Si0.5Ge0.5(100)-(2×1), with one F on each dimer atom, etch step F2(g) → F (on a further Ge) + F (on the site's own Ge), with none of the surface's bonds parted, though Si-Ge is stretched to 2.9 Å (the first reaction of F2 near the Ge-Si dimer bond of (*Ge)2(*SiF)GeF), 1.22 nm² cell
functional: r2SCAN+rVV10
remark: one random arrangement of the alloy
zero-point correction to the adsorption energy before reaction: 0.03 eV

clean GaN (10-10), reaction Ga(CH3)3(g) → Ga(CH3)2* + CH3* (dissociative adsorption; Ga(CH3)2 goes to the N atom and CH3 to the Sc atom) at two bonded surface atoms (bare Sc and bare N), surface cell area 1.32 nm²
functional: r2SCAN+rVV10
zero-point correction to the adsorption energy before reaction: 0.05 eV

bare rutile GeO2(110) slab, etch step F2(g) → F (on 1 Ge) + F (on 1 O) (F2 breaking its F-F bond), 1.07 nm² supercell
functional: r2SCAN+rVV10
remark: sensitive to the slab's thickness
zero-point correction to the adsorption energy before reaction: 0.02 eV
zero-point correction to the reaction energy (from the separated reactants to the product): 0.06 eV

H-covered Si(100)-(2×1) at 1 ML (one H per dimer atom), reaction Si-H* + CoCp(CO)2 → Si-Co(CO)2* + CpH (ligand exchange on a hydrogen-ended surface), surface cell area 1.18 nm²
functional: r2SCAN+rVV10
zero-point correction to the adsorption energy before reaction: 0.01 eV
zero-point correction to the reaction energy (from the separated reactants to the separated products): 0.01 eV

clean w-ZnO(10-10), etch step SOCl2(g) → Cl (on 2 Zn) + SOCl (on 1 O and 1 Zn), with the surface's Zn-O formed, and Zn-O parted (SOCl2 breaking its S-Cl bond), 1.34 nm² supercell
functional: r2SCAN+rVV10
zero-point correction to the adsorption energy before reaction: 0.02 eV

unmodified (001) face of monoclinic-phase WO3, etch step *W + *OH + HCl(g) → *W-Cl + H2O(g) (HCl turning OH into H2O; once the site has reacted with 1 HCl), surface unit cell of 1.08 nm²
functional: r2SCAN+rVV10
zero-point correction to the adsorption energy before reaction: 0.06 eV
zero-point correction to the reaction energy (from the separated reactants to the separated products): 0.09 eV

NH2/NH-terminated β-Si3N4(0001) (6.0 NH2/nm², 6.0 NH/nm²), etch step (*N)ZrF3 + HCl(g) → *NH + ZrClF3(g) (HCl breaking the last Zr-N back bond; once the site has reacted with 2 HF; Zr in place of the reacting Si atom; the site also has a dative bond to *NH2), 1.50 nm² supercell
functional: r2SCAN+rVV10
remark: a lower adsorbed state, with the proton already passed, may exist
zero-point correction to the adsorption energy before reaction: 0.04 eV